At the DFT-r2SCAN level, VPtB in Cmcm shows a shear elastic modulus of 96.2 GPa, a Young's modulus of elasticity of 257 GPa, a Poisson's ratio of 0.34, a crystallographic density D_x of 12.7 g/cc, a B of 259 GPa and a universal elastic anisotropy (A_U) of 3.3.
At the DFT-r2SCAN level, SrAu(SeO3)2 in #15 shows a shear elastic modulus of 15.6 GPa, a Young's modulus of elasticity of 42.2 GPa, a Poisson's ratio of 0.35, a crystallographic density D_x of 5.39 g/cc, a B of 40.7 GPa and a universal elastic anisotropy (A_U) of 1.8.
At the DFT-r2SCAN level, palladium sulfate in #84 shows a shear elastic modulus of 16.0 GPa, a Young's modulus of elasticity of 41.5 GPa, a Poisson's ratio of 0.30, a crystallographic density D_x of 4.09 g/cc, a B of 25.2 GPa and a universal elastic anisotropy (A_U) of 3.9.
According to DFT-r2SCAN, Fe3Pd3Pt2 in #47 has a shear elastic modulus of 76.5 GPa, a Young's modulus of elasticity of 203 GPa, a Poisson's ratio of 0.33, a crystallographic density D_x of 12.9 g/cc, a B of 200 GPa and a universal elastic anisotropy (A_U) of 0.91.
According to DFT-r2SCAN, Zr4AgAuC2 in #38 has a shear elastic modulus of 61.8 GPa, a Young's modulus of elasticity of 163 GPa, a Poisson's ratio of 0.32, a crystallographic density D_x of 8.61 g/cc, a B of 152 GPa and a universal elastic anisotropy (A_U) of 1.2.
According to DFT-r2SCAN, Sc4Pt3Ga in #166 has a shear elastic modulus of 40.8 GPa, a Young's modulus of elasticity of 111 GPa, a Poisson's ratio of 0.36, a crystallographic density D_x of 9.62 g/cc, a B of 130 GPa and a universal elastic anisotropy (A_U) of 0.44.
According to DFT-r2SCAN, NbS in Pnma has a shear elastic modulus of 79.1 GPa, a Young's modulus of elasticity of 197 GPa, a Poisson's ratio of 0.25, a crystallographic density D_x of 6.47 g/cc, a B of 129 GPa and a universal elastic anisotropy (A_U) of 1.0.
At the DFT-r2SCAN level, TlCu3S2 in #12 shows a shear elastic modulus of 17.4 GPa, a Young's modulus of elasticity of 46.9 GPa, a Poisson's ratio of 0.34, a crystallographic density D_x of 7.07 g/cc, a B of 49.5 GPa and a universal elastic anisotropy (A_U) of 1.1.